First-principles data

Formula; Symmetry; System; Theory; Remark; E − E(P4mm order, 54% unlike pairs) [meV atom⁻¹]
TaNbSe; P4mm; P4mm order with 27% unlike pairs; PET-MAD-S 1.6 (machine-learned potential); doubtful: it includes the strain energy of another functional's geometry; 4.670